Relaxed structures from a DFT study of the aqueous half-reaction [NiF(H2O)5]²⁺ + e⁻ ⇌ [NiF(H2O)5]⁺

They can include metastable forms and fragments. Learned potentials proposed many of the starting structures.

A dissolved species (1 F, 10 H, 1 Ni and 5 O atoms, charge +2, doublet), relaxed in B3LYP-D4 in a continuum of water:
17
pbc="F F F"
Ni -0.164 -0.005 0.115
F -1.826 0.396 0.546
O -0.041 1.557 -1.196
O 0.471 1.101 1.64
O -0.133 -1.626 1.354
O -0.825 -1.19 -1.33
O 1.642 -0.395 -0.31
H -0.868 1.673 -1.699
H 0.109 2.406 -0.742
H -0.164 1.808 1.857
H 1.319 1.546 1.455
H -0.821 -2.276 1.123
H -0.306 -1.375 2.279
H -1.759 -0.989 -1.53
H -0.341 -1.074 -2.169
H 1.854 -1.334 -0.143
H 1.854 -0.222 -1.249

A dissolved species (1 F, 10 H, 1 Ni and 5 O atoms, charge +2, doublet), relaxed in B3LYP-D4 in a continuum of water:
17
pbc="F F F"
Ni -0.009 0.107 -0.142
F -0.148 0.879 -1.721
O 1.961 -0.298 -0.43
O 0.483 1.875 0.647
O -1.973 0.41 0.273
O -0.504 -1.648 -0.948
O 0.157 -0.671 1.579
H 2.143 -0.601 -1.338
H 2.511 0.496 -0.304
H 0.103 2.017 1.534
H 0.158 2.609 0.094
H -2.549 -0.057 -0.36
H -2.222 1.35 0.21
H 0.063 -2.384 -0.648
H -0.413 -1.62 -1.918
H -0.652 -1.15 1.849
H 0.891 -1.314 1.623

A dissolved species (1 F, 10 H, 1 Ni and 5 O atoms, charge +2, doublet), relaxed in B3LYP-D4 in a continuum of water:
17
pbc="F F F"
Ni 0.195 -0.056 -0.021
F 1.916 0.287 -0.186
O 0.554 -1.981 0.511
O -0.316 1.845 -0.518
O -1.658 -0.439 0.099
O 0.159 -0.643 -1.934
O 0.282 0.428 1.912
H 1.151 -2.037 1.278
H 0.997 -2.47 -0.205
H -0.175 2.018 -1.467
H 0.221 2.509 -0.049
H -1.857 -1.092 0.799
H -2.187 0.358 0.302
H 0.83 -0.181 -2.469
H -0.697 -0.471 -2.369
H -0.483 0.949 2.22
H 1.068 0.975 2.097

A dissolved species (1 F, 10 H, 1 Ni and 5 O atoms, charge +2, doublet), relaxed in B3LYP-D4 in a continuum of water:
17
pbc="F F F"
Ni -0.132 -0.1 0.21
F -1.449 -0.81 1.149
O 1.123 -1.358 1.065
O 1.308 0.631 -0.783
O -0.494 -1.446 -1.299
O -1.393 1.222 -0.527
O 0.32 1.249 1.69
H -2.309 0.96 -0.315
H 1.577 1.495 -0.412
H 0.545 0.806 2.527
H 1.852 -1.624 0.473
H -1.201 -1.153 -1.901
H 1.089 0.789 -1.722
H 0.668 -2.182 1.318
H -0.428 1.838 1.895
H 0.279 -1.615 -1.869
H -1.355 1.299 -1.5

A dissolved species (1 F, 10 H, 1 Ni and 5 O atoms, charge +2, quartet), relaxed in B3LYP-D4 in a continuum of water:
17
pbc="F F F"
Ni -0.273 -0.167 -0.329
F -1.254 -0.976 -1.615
O -0.246 -1.814 0.822
O -0.163 1.581 -1.307
O -1.965 0.406 0.659
O 0.815 0.761 1.126
O 1.447 -0.715 -1.28
H -1.867 1.235 1.161
H 1.327 -1.502 -1.841
H 0.649 -2.148 1.023
H -0.552 2.336 -0.827
H 0.834 0.311 1.99
H 2.185 -0.926 -0.68
H -2.728 0.542 0.069
H 0.746 1.843 -1.542
H -0.698 -1.706 1.68
H 1.743 0.94 0.891

A dissolved species (1 F, 10 H, 1 Ni and 5 O atoms, charge +2, quartet), relaxed in B3LYP-D4 in a continuum of water:
17
pbc="F F F"
Ni -0.16 0.206 0.043
F 0.746 2.167 0.452
O -0.016 0.548 -1.979
O 1.765 -0.502 -0.057
O -0.058 -0.123 2.077
O -1.028 -1.631 -0.235
O -1.836 1.133 0.173
H 1.685 2.174 0.363
H 0.886 0.743 -2.288
H -0.568 1.276 -2.313
H 2.078 -0.924 0.761
H 1.94 -1.141 -0.768
H -0.478 0.566 2.62
H -0.483 -0.956 2.345
H -0.394 -2.365 -0.169
H -1.447 -1.731 -1.107
H -2.632 0.561 0.083

A dissolved species (1 F, 10 H, 1 Ni and 5 O atoms, charge +2, quartet), relaxed in B3LYP-D4 in a continuum of water:
17
pbc="F F F"
Ni 0.247 -0.183 -0.362
F 1.079 -0.805 -1.84
O 0.465 -1.992 0.555
O -0.675 0.493 1.335
O 1.927 0.527 0.471
O -1.561 -0.794 -0.984
O -0.007 1.648 -1.229
H -0.624 1.456 1.469
H 0.489 -1.938 1.528
H -2.233 -0.089 -1.032
H -0.102 1.604 -2.197
H 1.945 1.498 0.563
H 1.277 -2.461 0.294
H -1.616 0.257 1.427
H -0.793 2.125 -0.906
H -1.947 -1.509 -0.444
H 2.129 0.163 1.352

A dissolved species (1 F, 10 H, 1 Ni and 5 O atoms, charge +2, quartet), relaxed in B3LYP-D4 in a continuum of water:
17
pbc="F F F"
Ni -0.113 0.17 -0.429
F -0.361 0.855 -2.083
O -1.085 -1.538 -0.822
O 1.603 -0.741 -1.057
O -1.814 1.077 0.238
O 0.902 1.788 0.205
O 0.142 -0.601 1.445
H 2.089 -0.218 -1.72
H -2.198 0.659 1.029
H -0.505 -2.32 -0.87
H 0.433 2.305 0.886
H 0.575 -0.013 2.09
H 1.787 1.595 0.565
H 0.627 -1.445 1.477
H 2.239 -0.921 -0.342
H -2.529 1.105 -0.422
H -1.794 -1.757 -0.189

A dissolved species with 12 outer waters (1 F, 34 H, 1 Ni and 17 O atoms, charge +2, doublet), relaxed in B3LYP-D4 in a continuum of water:
53
pbc="F F F"
Ni -0.391 0.382 0.395
F -0.7 0.986 -1.295
O 1.493 0.575 0.194
O -0.479 2.348 1.169
O -2.266 0.21 0.685
O -0.222 -1.531 -0.497
O -0.095 -0.203 2.164
H 1.774 0.113 -0.668
H 1.773 1.533 0.112
H -1.044 2.365 1.958
H -0.87 3.009 0.54
H -2.608 -0.649 0.303
H -2.751 0.963 0.202
H 0.105 -2.267 0.106
H 0.458 -1.429 -1.201
H -0.854 -0.745 2.579
H 0.739 -0.744 2.275
O 1.994 1.233 -3.912
H 1.505 1.959 -3.457
H 1.488 1.056 -4.72
O 0.507 -3.52 1.074
H -0.373 -3.716 1.464
H 1.024 -3.057 1.765
O 2.356 3.085 -0.124
H 3.319 3.157 -0.219
H 2.12 3.696 0.593
O 4.2 -2.271 -2.164
H 4.927 -1.949 -1.607
H 4.043 -3.178 -1.857
O 1.947 -0.717 -1.999
H 2.766 -1.266 -2.061
H 1.964 -0.075 -2.754
O -2.181 -3.754 1.791
H -2.717 -4.534 2.001
H -2.578 -3.345 0.987
O -2.856 -2.175 -0.358
H -1.961 -2.133 -0.764
H -3.489 -2.282 -1.084
O -3.506 2.148 -0.537
H -4.242 2.505 -0.017
H -2.867 2.892 -0.636
O 2.026 -1.749 2.63
H 2.858 -1.51 2.19
H 2.244 -1.822 3.573
O -1.898 -1.584 3.388
H -2.075 -2.413 2.875
H -2.747 -1.116 3.418
O -1.486 4.044 -0.692
H -1.579 4.994 -0.525
H -0.795 3.946 -1.386
O 0.591 3.058 -2.306
H 0.122 2.263 -1.96
H 1.286 3.212 -1.631

A dissolved species with 12 outer waters (1 F, 34 H, 1 Ni and 17 O atoms, charge +2, doublet), relaxed in B3LYP-D4 in a continuum of water:
53
pbc="F F F"
Ni 0.121 0.076 0.441
F -1.594 0.589 0.914
O 0.31 1.568 -0.685
O 0.877 1.183 2.092
O 0.025 -1.47 1.518
O -0.572 -1.055 -1.196
O 1.918 -0.422 0.041
H -0.377 1.594 -1.434
H 0.293 2.47 -0.215
H 0.193 1.843 2.36
H 1.668 1.718 1.829
H -0.842 -2.005 1.431
H 0.168 -1.267 2.493
H -1.507 -0.84 -1.452
H -0.042 -0.827 -2.009
H 2.009 -1.417 -0.138
H 2.276 0.051 -0.761
O -1.269 1.609 -2.754
H -0.661 1.03 -3.261
H -2.029 1.025 -2.542
O -0.387 -3.756 -0.89
H -0.515 -2.801 -1.111
H -0.578 -4.244 -1.705
O 2.956 0.756 -2.139
H 3.862 0.486 -2.357
H 2.971 1.727 -2.123
O 0.53 -0.768 4.01
H 1.29 -1.234 4.392
H 0.894 0.06 3.631
O -3.086 -0.409 -2.013
H -3.459 -1.017 -2.669
H -3.557 -0.592 -1.165
O 2.889 2.829 1.294
H 3.529 3.153 1.947
H 3.422 2.504 0.55
O 0.413 3.904 0.44
H -0.196 3.789 1.2
H 1.31 3.782 0.814
O -3.759 -0.918 0.562
H -3.04 -0.295 0.82
H -4.543 -0.658 1.069
O -2.05 -2.981 1.267
H -2.783 -2.396 0.967
H -1.734 -3.459 0.473
O 0.732 -0.269 -3.413
H 1.598 0.082 -3.104
H 0.93 -0.898 -4.123
O -1.285 2.84 2.379
H -1.811 3.001 3.176
H -1.72 2.107 1.897
O 2.237 -2.967 -0.458
H 1.353 -3.386 -0.594
H 2.624 -3.425 0.305
